1. Sc6PtSe2 in P-62m, (10-10) surface, 19.4 Å film: r²SCAN mean nearest-neighbor separation 2.762 Å, z_max − z_min of the slab's atomic positions 17.59 Å, min. internuclear distance 2.587 Å
2. orthorhombic Ge2PdPt5Si in Amm2, (010) slab, 11.4 Å slab: r²SCAN mean nearest-neighbor separation 2.464 Å, z_max − z_min of the slab's atomic positions 9.751 Å, min. internuclear distance 2.391 Å
3. Cr2V3W6, (110)-oriented slab, slab thickness of about 8 Å, indexed in the ordered cell, Cr atoms nearest the surface replaced with Mn: GGA-PBEsol mean nearest-neighbor separation 2.529 Å, vertical height h between the lowest and highest atoms 7.546 Å, substituent–host nearest-neighbor distance in the film 2.453 Å
4. orthorhombic InPt4 in Imma, (001) slab, 13.9 Å slab: r²SCAN mean nearest-neighbor separation 2.695 Å, z_max − z_min of the slab's atomic positions 12.25 Å, min. internuclear distance 2.637 Å
5. hexagonal CuGe2Mg3Y3 in P-62m, (10-10) slab, 6.2 Å slab: r²SCAN mean nearest-neighbor separation 2.790 Å, z_max − z_min of the slab's atomic positions 5.013 Å, min. internuclear distance 2.691 Å
6. tetragonal CIn2Ti4 in I41/amd, (001) slab, 6.4 Å slab: r²SCAN mean nearest-neighbor separation 2.323 Å, z_max − z_min of the slab's atomic positions 4.242 Å, min. internuclear distance 2.039 Å
7. tetragonal Nb4PtTa5 in P4/mmm, (110) slab, 9.3 Å slab: r²SCAN mean nearest-neighbor separation 2.741 Å, z_max − z_min of the slab's atomic positions 7.020 Å, min. internuclear distance 2.713 Å
8. monoclinic Au2Ca2GaMg3 in Cm, (010) slab, 8.7 Å slab: r²SCAN mean nearest-neighbor separation 2.781 Å, z_max − z_min of the slab's atomic positions 6.742 Å, min. internuclear distance 2.627 Å
9. Hf5Fe4Pd in P4/mmm, (110) surface, 8.7 Å film: GGA-PBEsol mean nearest-neighbor separation 2.605 Å, z_max − z_min of the slab's atomic positions 6.628 Å, min. internuclear distance 2.464 Å
10. hexagonal KO2Sc in P63/mmc, (11-20) slab, 8.0 Å slab: HSE mean nearest-neighbor separation 2.177 Å, z_max − z_min of the slab's atomic positions 7.908 Å, min. internuclear distance 1.977 Å
11. Ta3WMn2 in P4/mmm, (101) surface, 11.7 Å film: r²SCAN mean nearest-neighbor separation 2.649 Å, z_max − z_min of the slab's atomic positions 11.22 Å, min. internuclear distance 2.574 Å
12. orthorhombic AsRhS in Pca21, (010) slab, 17.3 Å slab: HSE mean nearest-neighbor separation 2.297 Å, z_max − z_min of the slab's atomic positions 15.64 Å, min. internuclear distance 2.230 Å